rVV10 predicts that CS2 [Cmce, No. 64] (under 1.5 GPa pressure) has a theoretical band gap of 2.35 eV. hybrid DFT (HSE06) predicts that ordered Rb0.5K0.5HI2 [I422, No. 97] (+3% uniaxial strain parallel to [100]) has a theoretical band gap of 4.65 eV. DFT (r2SCAN) predicts that Y3Ni4Zn2 [C2/m] has a theoretical band gap of 0.00 eV. mTASK gives an atomically thin sheet of Al2Si2P3Br3 a theoretical band gap of 3.92 eV. DFT (PBEsol) gives NiPdAuZn3 [I4/mmm] a theoretical band gap of 0.00 eV. mBEEF gives Ta2RuAl3 [P6_3/mmc, No. 194] a theoretical band gap of 0.00 eV. LMBJ gives ordered Ta0.5Nb0.5As [Pc, No. 7] a theoretical band gap of 0.00 eV. hybrid DFT (HSE06) predicts that ordered La2In0.5Ga0.5N [P-6m2, No. 187] (same cell size and shape as Sc4InGaN2) has a theoretical band gap of 0.00 eV. r²SCAN+rVV10 predicts that TaSn2PtS8 [P3m1, No. 156] (same cell size and shape as TaSn2PtSe8) has a theoretical band gap of 0.00 eV. hybrid DFT (HSE06) gives ZrFeCo4 [F-43m, No. 216] (-2.4% (001) biaxial strain) a theoretical band gap of 0.00 eV. hybrid DFT (HSE06) predicts that Ti2CoN2 [I4/mmm] (on the lattice of Hf2CoN2) has a theoretical band gap of 0.00 eV. evGW0@r²SCAN gives Cd2Zn2SeTe3 [Fmm2] (C2 order) a theoretical band gap of 1.54 eV.